Relaxed structures from a DFT study of Si on Al's site at the Sb core of the 30° Shockley partial in AlSb (F-43m)

They can include metastable forms and reference structures, such as a clean host or a free molecule. Learned potentials proposed many of the starting structures, and made any amorphous part.

The defect in the dipole's cell (Al287Sb288Si, net moment 1 μB), relaxed in r2SCAN:
576
Lattice="23.3494 -21.4254 1.0394 22.1577 21.4254 -0.9375 0 0 17.4789" pbc="T T T"
Sb 13.613 10.246 -0.401
Al 16.154 11.13 -0.264
Al 31.324 11.137 -0.331
Sb 18.729 6.679 -0.213
Sb 26.319 6.68 -0.179
Al 21.258 7.563 -0.177
Al 28.835 7.568 -0.238
Sb 21.233 10.238 -0.19
Sb 28.806 10.251 -0.241
Al 23.757 11.127 -0.184
Sb 16.185 13.812 -0.234
Al 18.724 14.699 -0.155
Al 26.283 14.704 -0.176
Al 18.791 4.004 -0.142
Al 26.389 4.004 -0.119
Sb 23.766 13.803 -0.144
Sb 18.79 17.375 -0.061
Sb 26.313 17.376 -0.091
Al 16.524 0.436 0.043
Al 24.006 0.438 0.037
Al 21.328 18.284 -0.033
Sb 14.049 -0.482 0.099
Al 14.13 -3.159 0.284
Al 29.271 -3.119 0.252
Sb 31.912 -7.563 0.421
Sb 34.464 -3.911 0.416
Si 11.677 -6.79 0.508
Al 34.444 -6.615 0.523
Sb 11.653 -4.208 0.507
Sb 9.188 -7.603 0.636
Al 6.657 -3.119 0.788
Al 37.024 -3.066 0.911
Sb 6.756 -0.439 0.974
Al 4.29 0.474 1.048
Sb 44.891 -0.461 1.171
Al 42.394 0.448 1.235
Sb 4.614 3.137 1.323
Sb 37.191 -0.405 1.368
Al 7.188 3.992 1.4
Sb 7.243 6.677 1.497
Al 37.578 4.077 1.618
Sb 37.621 6.741 1.658
Al 9.793 7.54 1.696
Sb 12.43 3.053 1.824
Sb 35.071 3.258 1.81
Al 32.585 7.608 1.805
Sb 32.563 10.273 1.839
Al 12.344 11.169 1.759
Al 14.954 3.991 1.948
Sb 14.909 6.673 1.865
Sb 30.092 6.679 1.939
Sb 17.43 10.243 1.934
Al 30.158 4 2.003
Sb 22.528 6.673 2.015
Al 17.444 7.564 1.957
Al 25.049 7.559 2.006
Sb 25.017 10.233 1.995
Al 19.963 11.13 1.992
Al 27.535 11.118 1.955
Sb 19.982 13.807 2.032
Sb 27.544 13.788 1.979
Sb 32.74 -0.454 2.118
Sb 20.076 3.115 2.064
Sb 27.653 3.107 2.068
Al 22.598 4 2.079
Al 22.51 14.702 2.05
Sb 22.561 17.377 2.144
Al 25.084 18.29 2.12
Sb 10.381 -0.677 2.159
Sb 25.304 -0.459 2.216
Al 20.235 0.447 2.235
Al 27.814 0.434 2.179
Sb 17.727 -0.445 2.278
Al 12.756 0.413 2.257
Sb 20.399 -18.297 2.397
Al 22.92 -17.392 2.361
Sb 22.992 -14.715 2.443
Al 22.992 -6.686 2.448
Sb 22.93 -4.014 2.371
Al 17.876 -3.113 2.395
Al 25.452 -3.129 2.378
Al 17.974 -13.807 2.506
Al 25.521 -13.824 2.453
Sb 17.98 -11.135 2.533
Sb 25.547 -11.147 2.482
Al 28.081 -10.263 2.53
Al 20.498 -10.247 2.483
Sb 20.47 -7.574 2.464
Sb 28.072 -7.585 2.499
Al 15.428 -6.676 2.519
Sb 15.367 -4.012 2.487
Sb 30.565 -4.013 2.479
Al 33.091 -3.079 2.532
Al 12.921 -10.297 2.645
Al 30.606 -6.691 2.58
Al 35.053 0.718 2.618
Sb 33.167 -11.186 2.687
Sb 12.899 -7.604 2.658
Sb 35.716 -7.558 2.74
Al 10.374 -3.246 2.7
Al 7.893 -6.725 2.869
Sb 7.871 -4.078 2.933
Al 38.266 -6.701 2.98
Sb 38.323 -4.022 3.071
Al 8.18 0.424 3.129
Al 40.885 -3.143 3.171
Sb 3.082 -0.455 3.236
Al 0.588 0.458 3.3
Sb 41.147 -0.473 3.401
Al 38.65 0.399 3.505
Sb 8.491 3.075 3.584
Sb 38.801 3.101 3.752
Al 11.068 3.903 3.937
Sb 11.074 6.61 3.913
Al 36.36 7.624 3.852
Al 33.868 4.177 4.005
Sb 33.828 6.819 3.997
Al 13.607 7.549 4.025
Sb 13.612 10.246 3.969
Al 31.303 11.133 4.047
Al 28.831 7.563 4.13
Sb 28.794 10.236 4.129
Al 16.151 11.135 4.107
Sb 16.175 13.82 4.139
Sb 16.256 3.109 4.173
Sb 31.425 3.107 4.175
Al 18.789 4.001 4.231
Al 26.385 3.996 4.247
Sb 18.725 6.676 4.157
Sb 26.318 6.67 4.188
Al 21.255 7.561 4.193
Sb 21.233 10.237 4.177
Al 23.758 11.127 4.184
Sb 23.776 13.804 4.22
Al 18.715 14.7 4.219
Al 26.298 14.701 4.188
Al 31.521 0.409 4.328
Sb 23.874 3.108 4.272
Sb 18.771 17.377 4.321
Sb 26.329 17.377 4.28
Al 21.306 18.284 4.342
Sb 21.535 -0.453 4.408
Sb 29.021 -0.462 4.409
Al 16.421 0.445 4.444
Al 24.04 0.437 4.391
Sb 24.164 -18.289 4.54
Al 21.659 -3.124 4.546
Sb 13.901 -0.465 4.543
Al 19.144 -17.4 4.599
Al 26.703 -17.388 4.553
Sb 26.781 -14.71 4.642
Al 21.732 -13.823 4.635
Sb 24.258 -7.581 4.641
Al 19.195 -6.686 4.641
Sb 19.146 -4.016 4.576
Sb 26.731 -4.025 4.586
Al 29.257 -3.124 4.628
Sb 19.213 -14.719 4.674
Al 29.324 -13.831 4.709
Sb 21.75 -11.145 4.666
Sb 29.36 -11.146 4.729
Al 16.719 -10.251 4.723
Al 24.276 -10.256 4.663
Sb 16.673 -7.582 4.703
Al 26.788 -6.699 4.67
Al 14.1 -3.129 4.677
Sb 14.205 -11.135 4.814
Al 31.901 -10.256 4.846
Sb 31.916 -7.56 4.789
Sb 34.482 -3.909 4.78
Al 11.614 -6.692 4.89
Al 34.451 -6.615 4.889
Sb 11.605 -4.023 4.915
Sb 9.13 -7.627 5.026
Al 6.687 -3.144 5.165
Al 35.112 0.718 5.233
Al 37.064 -3.099 5.259
Sb 6.901 -0.467 5.31
Al 4.397 0.461 5.405
Sb 44.819 -0.459 5.564
Al 42.32 0.45 5.641
Sb 37.425 -0.472 5.717
Sb 4.629 3.132 5.688
Al 7.191 4.003 5.753
Sb 7.246 6.685 5.859
Al 37.601 4.088 5.952
Sb 37.623 6.753 6.017
Sb 35.114 3.236 6.133
Al 9.795 7.545 6.061
Al 12.344 11.172 6.128
Sb 12.396 3.044 6.209
Sb 14.898 6.661 6.238
Al 32.577 7.624 6.209
Sb 32.565 10.282 6.219
Al 14.942 3.975 6.324
Al 30.147 4.004 6.341
Sb 30.086 6.68 6.308
Al 17.437 7.556 6.326
Sb 17.427 10.237 6.301
Al 27.528 11.11 6.326
Sb 20.085 3.116 6.431
Sb 27.644 3.106 6.438
Al 22.604 3.999 6.447
Sb 22.529 6.672 6.383
Al 25.049 7.555 6.373
Sb 25.012 10.227 6.365
Al 19.962 11.124 6.36
Sb 19.985 13.801 6.396
Sb 27.516 13.78 6.366
Al 22.513 14.698 6.414
Sb 32.959 -0.393 6.472
Sb 22.561 17.374 6.505
Al 25.081 18.288 6.481
Sb 17.776 -0.455 6.59
Sb 25.274 -0.464 6.605
Al 20.271 0.448 6.574
Al 27.772 0.433 6.579
Al 22.906 -17.389 6.735
Sb 22.925 -4.018 6.745
Sb 20.381 -18.294 6.773
Sb 22.985 -14.712 6.815
Al 25.514 -13.816 6.825
Sb 20.457 -7.574 6.831
Al 22.982 -6.69 6.816
Sb 15.387 -4.036 6.834
Sb 30.589 -3.99 6.843
Al 17.886 -3.124 6.755
Al 25.446 -3.133 6.751
Al 12.657 0.42 6.769
Al 17.976 -13.801 6.871
Sb 17.974 -11.129 6.902
Sb 25.546 -11.139 6.853
Al 28.083 -10.255 6.902
Al 20.493 -10.246 6.853
Sb 28.08 -7.574 6.869
Al 15.427 -6.705 6.904
Al 30.617 -6.674 6.948
Al 33.121 -3.043 6.889
Al 12.934 -10.3 7.016
Sb 12.933 -7.644 7.001
Sb 33.168 -11.182 7.056
Sb 35.713 -7.555 7.113
Al 7.864 -6.76 7.233
Al 10.371 -3.274 7.196
Sb 7.862 -4.104 7.324
Al 38.26 -6.697 7.361
Sb 38.304 -4.015 7.468
Al 40.862 -3.131 7.554
Sb 3.094 -0.453 7.557
Al 0.604 0.461 7.632
Al 7.989 0.482 7.587
Sb 10.366 -0.659 7.797
Sb 41.049 -0.453 7.821
Al 38.545 0.481 7.963
Sb 8.459 3.112 7.964
Sb 38.779 3.159 8.136
Al 36.362 7.61 8.228
Al 11.056 3.922 8.32
Al 33.865 4.053 8.348
Sb 11.065 6.623 8.286
Sb 13.613 10.248 8.338
Sb 33.852 6.725 8.355
Al 13.605 7.553 8.396
Al 31.29 11.139 8.411
Sb 16.278 3.114 8.538
Sb 31.389 3.131 8.533
Sb 18.731 6.684 8.525
Al 28.823 7.552 8.502
Sb 21.23 10.238 8.549
Sb 28.789 10.224 8.499
Al 16.155 11.13 8.476
Sb 16.186 13.812 8.505
Al 31.605 0.468 8.615
Sb 23.873 3.106 8.645
Al 18.802 4.011 8.596
Al 26.386 3.995 8.62
Sb 26.31 6.668 8.56
Al 21.26 7.564 8.562
Al 23.754 11.124 8.555
Sb 23.756 13.799 8.595
Al 18.726 14.698 8.584
Al 26.272 14.694 8.564
Sb 26.297 17.367 8.649
Sb 29.097 -0.453 8.744
Sb 18.785 17.375 8.678
Al 21.321 18.283 8.708
Sb 14.115 -0.486 8.844
Sb 21.505 -0.453 8.79
Al 24.012 0.434 8.775
Al 16.573 0.457 8.775
Sb 24.168 -18.288 8.903
Al 26.706 -17.386 8.915
Sb 19.141 -4.016 8.95
Al 21.653 -3.123 8.918
Al 19.141 -17.39 8.977
Sb 19.207 -14.71 9.047
Sb 26.782 -14.709 9.005
Al 21.728 -13.818 9.007
Sb 21.749 -11.141 9.036
Al 24.276 -10.253 9.034
Sb 24.256 -7.577 9.01
Al 19.197 -6.688 9.021
Al 26.789 -6.693 9.038
Sb 26.74 -4.017 8.953
Al 14.143 -3.163 9.028
Al 29.269 -3.12 8.991
Al 29.326 -13.835 9.078
Sb 29.36 -11.15 9.098
Al 16.709 -10.256 9.099
Sb 16.682 -7.585 9.088
Sb 14.195 -11.147 9.197
Al 31.9 -10.257 9.216
Sb 31.912 -7.561 9.16
Al 11.685 -6.861 9.24
Sb 11.713 -4.234 9.245
Sb 34.464 -3.909 9.155
Al 34.445 -6.614 9.262
Sb 9.139 -7.633 9.385
Al 6.642 -3.143 9.524
Al 37.024 -3.065 9.65
Sb 6.697 -0.455 9.706
Al 4.245 0.486 9.798
Sb 44.876 -0.462 9.915
Al 42.383 0.45 9.976
Sb 37.192 -0.404 10.107
Sb 4.607 3.143 10.065
Al 7.179 4.007 10.146
Sb 7.238 6.689 10.239
Al 37.575 4.086 10.361
Sb 37.614 6.752 10.404
Al 9.791 7.547 10.438
Sb 35.07 3.259 10.549
Al 32.583 7.614 10.543
Al 12.345 11.171 10.498
Sb 12.442 3.075 10.558
Sb 14.913 6.682 10.604
Sb 32.567 10.275 10.569
Al 14.971 4.004 10.687
Al 30.157 3.999 10.743
Sb 30.092 6.676 10.677
Al 17.449 7.569 10.697
Al 25.048 7.557 10.745
Sb 17.432 10.247 10.674
Sb 25.014 10.231 10.736
Al 19.965 11.131 10.732
Al 27.53 11.116 10.69
Sb 27.524 13.787 10.729
Sb 10.438 -0.666 10.751
Sb 20.081 3.116 10.803
Sb 27.652 3.105 10.808
Al 22.601 4 10.818
Sb 22.528 6.673 10.755
Sb 19.984 13.808 10.774
Al 22.512 14.7 10.795
Sb 32.74 -0.453 10.858
Al 27.814 0.433 10.92
Sb 22.555 17.375 10.885
Al 25.076 18.285 10.86
Sb 25.304 -0.46 10.959
Sb 17.756 -0.45 11.007
Al 12.829 0.447 10.964
Al 20.255 0.448 10.97
Sb 20.394 -18.295 11.137
Al 22.915 -17.388 11.102
Sb 22.93 -4.015 11.113
Al 17.887 -3.12 11.132
Al 25.452 -3.13 11.119
Sb 22.988 -14.712 11.182
Al 17.97 -13.803 11.248
Al 25.518 -13.822 11.194
Sb 25.544 -11.144 11.222
Al 20.492 -10.246 11.225
Sb 20.46 -7.574 11.209
Sb 28.07 -7.583 11.238
Al 22.985 -6.688 11.19
Sb 15.388 -4.034 11.22
Sb 30.564 -4.012 11.219
Sb 17.973 -11.131 11.276
Al 28.079 -10.262 11.272
Al 15.424 -6.704 11.282
Al 30.604 -6.69 11.319
Al 33.09 -3.078 11.271
Sb 33.166 -11.18 11.427
Al 12.934 -10.297 11.41
Al 10.4 -3.278 11.353
Al 35.054 0.718 11.358
Sb 12.93 -7.64 11.453
Sb 35.717 -7.556 11.479
Al 7.871 -6.746 11.576
Al 38.267 -6.701 11.719
Sb 7.886 -4.086 11.655
Sb 38.322 -4.021 11.81
Al 8.166 0.448 11.78
Al 40.884 -3.143 11.912
Sb 3.059 -0.459 11.981
Al 0.572 0.46 12.042
Sb 41.144 -0.473 12.144
Al 38.648 0.399 12.246
Sb 8.505 3.079 12.313
Sb 38.8 3.101 12.491
Al 36.36 7.625 12.611
Al 11.084 3.912 12.682
Al 33.867 4.177 12.745
Sb 11.076 6.616 12.651
Sb 33.828 6.818 12.735
Sb 13.614 10.249 12.709
Al 13.611 7.553 12.766
Al 16.153 11.137 12.848
Al 31.303 11.135 12.769
Sb 16.265 3.115 12.912
Sb 31.425 3.107 12.915
Sb 18.729 6.68 12.897
Sb 26.318 6.671 12.927
Al 21.258 7.564 12.933
Al 28.831 7.564 12.866
Sb 21.235 10.24 12.919
Sb 28.795 10.237 12.864
Al 23.76 11.13 12.925
Sb 16.176 13.821 12.88
Al 26.304 14.703 12.938
Sb 23.874 3.108 13.013
Al 18.796 4.005 12.969
Al 26.385 3.996 12.987
Sb 23.78 13.806 12.968
Al 18.716 14.701 12.96
Sb 26.337 17.38 13.013
Al 24.039 0.438 13.134
Al 31.52 0.409 13.069
Sb 18.771 17.377 13.061
Al 21.307 18.283 13.084
Sb 13.941 -0.467 13.237
Sb 21.535 -0.452 13.155
Sb 29.02 -0.461 13.15
Al 16.448 0.451 13.157
Sb 24.161 -18.288 13.28
Al 19.143 -17.399 13.339
Al 26.7 -17.386 13.298
Sb 19.149 -4.016 13.32
Sb 26.731 -4.024 13.327
Al 21.662 -3.123 13.288
Sb 19.213 -14.719 13.414
Sb 26.779 -14.709 13.382
Al 21.731 -13.823 13.376
Sb 21.75 -11.145 13.405
Al 24.276 -10.256 13.404
Sb 24.258 -7.58 13.381
Al 19.197 -6.686 13.397
Al 26.788 -6.698 13.41
Al 14.11 -3.133 13.385
Al 29.257 -3.124 13.369
Al 29.323 -13.83 13.455
Sb 29.36 -11.145 13.47
Al 16.718 -10.25 13.474
Sb 16.675 -7.581 13.469
Sb 31.916 -7.56 13.529
Sb 34.482 -3.908 13.52
Sb 14.204 -11.134 13.583
Al 31.901 -10.256 13.588
Al 11.617 -6.694 13.606
Al 34.451 -6.615 13.629
Sb 11.613 -4.025 13.598
Sb 9.13 -7.623 13.742
Al 6.698 -3.138 13.878
Al 37.064 -3.1 13.999
Sb 6.937 -0.462 14.002
Al 35.112 0.717 13.973
Al 4.42 0.457 14.118
Sb 44.817 -0.46 14.31
Al 42.32 0.449 14.384
Sb 4.636 3.128 14.423
Sb 37.425 -0.473 14.457
Al 7.203 3.987 14.5
Sb 7.251 6.674 14.597
Al 37.604 4.079 14.694
Sb 37.63 6.743 14.763
Al 9.798 7.541 14.804
Sb 12.412 3.05 14.94
Sb 35.114 3.234 14.873
Al 32.578 7.617 14.947
Sb 32.56 10.279 14.947
Al 12.344 11.171 14.869
Sb 14.904 6.666 14.978
Sb 30.086 6.683 15.047
Sb 17.43 10.24 15.041
Al 14.948 3.982 15.064
Al 30.147 4.005 15.081
Sb 22.532 6.674 15.124
Al 17.441 7.561 15.067
Al 25.052 7.559 15.113
Sb 25.018 10.232 15.106
Al 19.964 11.127 15.1
Al 27.536 11.116 15.061
Sb 19.987 13.803 15.137
Sb 27.544 13.786 15.117
Sb 32.959 -0.394 15.212
Sb 20.083 3.117 15.173
Sb 27.644 3.108 15.178
Al 22.604 4.001 15.188
Al 22.515 14.701 15.157
Sb 22.571 17.377 15.244
Al 25.094 18.292 15.218
Sb 25.272 -0.462 15.348
Sb 17.757 -0.449 15.335
Al 20.258 0.448 15.316
Al 27.771 0.434 15.32
Al 12.655 0.41 15.418
Sb 20.382 -18.296 15.511
Al 22.907 -17.39 15.476
Sb 22.925 -4.015 15.488
Al 17.884 -3.116 15.492
Al 25.446 -3.131 15.492
Sb 22.987 -14.713 15.554
Al 17.98 -13.804 15.614
Al 25.516 -13.817 15.566
Sb 17.981 -11.133 15.645
Sb 25.548 -11.14 15.592
Al 28.084 -10.255 15.643
Al 20.499 -10.247 15.596
Sb 20.469 -7.574 15.577
Sb 28.082 -7.574 15.609
Al 22.991 -6.688 15.559
Sb 15.377 -4.02 15.569
Sb 30.59 -3.99 15.583
Al 33.122 -3.044 15.629
Al 15.43 -6.681 15.666
Al 30.618 -6.674 15.687
Sb 33.168 -11.185 15.796
Al 12.92 -10.297 15.783
Sb 12.892 -7.607 15.801
Al 10.365 -3.251 15.845
Sb 35.712 -7.555 15.852
Al 7.89 -6.728 15.939
Al 38.259 -6.697 16.101
Sb 7.863 -4.082 16.052
Sb 38.304 -4.015 16.208
Al 40.864 -3.133 16.295
Sb 10.434 -0.672 16.34
Sb 3.124 -0.451 16.284
Al 8.065 0.443 16.294
Al 0.626 0.458 16.367
Sb 41.052 -0.456 16.564
Al 38.547 0.475 16.705
Sb 8.476 3.086 16.7
Sb 38.784 3.15 16.876
Sb 11.07 6.612 17.024
Al 36.364 7.6 16.967
Al 11.063 3.906 17.058
Al 33.866 4.051 17.087
Sb 33.852 6.725 17.094
Al 13.604 7.55 17.135
Sb 16.267 3.101 17.28
Sb 31.389 3.132 17.273
Al 31.606 0.469 17.354
Sb 23.875 3.111 17.385
Sb 29.098 -0.452 17.483
Sb 21.495 -0.449 17.534
Sb 24.175 -18.29 17.641
Al 19.144 -17.395 17.717
Al 26.714 -17.391 17.654
Sb 26.786 -14.714 17.743
Al 21.733 -13.822 17.748
Sb 24.264 -7.577 17.75
Sb 19.134 -4.008 17.691
Sb 26.742 -4.016 17.693
Al 21.649 -3.119 17.659
Sb 19.213 -14.715 17.787
Al 29.332 -13.842 17.816
Sb 29.362 -11.155 17.836
Sb 21.756 -11.144 17.775
Al 16.718 -10.257 17.838
Al 24.28 -10.253 17.774
Sb 16.692 -7.583 17.828
Al 19.208 -6.68 17.76
Al 26.794 -6.692 17.778
Sb 14.204 -11.151 17.937
Al 31.901 -10.26 17.955
